r2SCAN molecular dynamics run on fluorinated (001) surface of monoclinic HfO₂, 7.6 bridging F per nm², with 5.7 O per nm² subsequently replaced by 2 F each, recoil ejection of HfF from the surface, single trajectory, 7.658 eV kick to the whole HfF group along the outward normal (2 Hf-O and 5 Hf-F surface bonds, Hf 1.61 Å below the topmost atom), 1.06 nm² cell at 0 K, fragment taken as the kicked atoms with the ligands they carried, less any lost on the way (remark: may be off, as the trajectory didn't conserve energy well) finished: M_frag (atomic spheres) at 242.04 fs = 0.00 Bohr magnetons, M_frag (atomic spheres) at 308.03 fs = 0.00 Bohr magnetons
r2SCAN molecular dynamics run on a-SiO₂ with 2.1 OSiMe3 nm⁻² and 2.1 OH nm⁻², recoil ejection of Si(OH)2 from the surface, E_recoil = 17.43 eV applied to Si(OH)₂ as a whole along the outward surface normal, 2 Si-O surface bonds, Si 4.83 Å below the topmost atom, 1.45 nm² cell, 0 K, single trajectory, desorbing fragment = kicked atoms and any ligands dragged along, minus those lost (remark: may be off, as the trajectory didn't conserve energy well; a learned potential made the glass) finished: M_frag (atomic spheres) at 86.69 fs = 0.00 Bohr magnetons, M_frag (atomic spheres) at 110.51 fs = 0.00 Bohr magnetons, M_frag (atomic spheres) at 138.64 fs = 0.00 Bohr magnetons, M_frag (atomic spheres) at 182.37 fs = 0.00 Bohr magnetons, M_frag (atomic spheres) at 226.12 fs = 0.00 Bohr magnetons, M_frag (atomic spheres) at 284.26 fs = 0.00 Bohr magnetons
r2SCAN molecular dynamics run on initially bare Si(100), with buckled dimers (p(2×2)), then modified (added Br: 8.5 per nm²), recoil ejection of Br from the surface, kick along the outward normal to the Br atom, which has 1 Br-Si bond to the surface and is outermost, 1.18 nm² cell at 0 K, one trajectory after a recoil of 3.668 eV, the departing fragment being the kicked atoms with any ligands that hung on them, less any that have broken away finished: M_frag (atomic spheres) at 356.63 fs = 0.10 Bohr magnetons, M_frag (atomic spheres) at 436.13 fs = 0.10 Bohr magnetons
r2SCAN molecular dynamics run on initially clean W(110) with 10.6 H atoms added per nm², recoil ejection of WH from the surface, outward-normal kick to the whole WH group incl. shared ligands, 10 W-W, 2 W-H and 2 H-W bonds to the surface, W 1.06 Å below the highest atom, 0.85 nm² cell, 0 K, single trajectory at 11.46 eV recoil, departing fragment = kicked atoms plus ligands still attached, minus any that broke away finished: M_frag (atomic spheres) at 170.28 fs = 4.40 Bohr magnetons, M_frag (atomic spheres) at 222.61 fs = 4.50 Bohr magnetons, M_frag (atomic spheres) at 281.18 fs = 4.54 Bohr magnetons